According to BEEF-vdW on rescaled rev-vdW-DF2 geometries, As substituting for one Ir atom in the first layer of the Ir(111) surface (As relaxes off the site) (remark: the same calculation in rev-vdW-DF2 missed its lab check on pure metals) has a substitution energy (As taken from gaseous AsH3 minus 3/2 H2, Ir returned to solid Ir) of -0.95 eV and a segregation energy (from the like site 4.4 Å deep, negative if this site is favored) of -1.73 eV.

At the ωB97M-V//ωB97X-D3(BJ) level, the gas-phase dissociation SiCl3(dmp)⁻ → SiCl2(dmp) + Cl⁻ (dmp: 3-dimethylaminopropyl) (remark: not checked against measurements) shows a dissociation energy at 0 K of 1.30 eV.

According to r2SCAN+rVV10, a free-standing (010) film of 2 cation layers cut from polar orthorhombic (Pca21) HfO2 (polar axis c, with 2 H2O taken up on each face per 26 Å² cell) (remark: not checked against measurements) has a surface stress along the cell's 5.04 Å edge (positive if tensile) of -1.16 N/m, a surface stress perpendicular to the cell's 5.04 Å edge (positive if tensile) of -1.81 N/m and a magnitude of the shear surface stress along the cell's 5.04 Å edge of 0.00 N/m.

At the PBEsol on r2SCAN+rVV10 geometries level, the perovskite polymorph of SrTiO3 (stress-free, space group Cc, pseudocubic axes a ≤ b ≤ c) (remark: not checked against measurements; its symmetry isn't settled) shows a mean Born effective charge of Sr along a of 2.54 e, a mean Born effective charge of Sr along b of 2.55 e, a mean Born effective charge of Sr along c of 2.55 e, a mean Born effective charge of Ti along a of 7.16 e, a mean Born effective charge of Ti along b of 7.17 e and a mean Born effective charge of Ti along c of 7.17 e.